Crystal & Symmetry & Method & Theoretical energy gap [eV] \\
\hline
AlGaS2Se & Cm, #8 & SG4 & 1.83 \\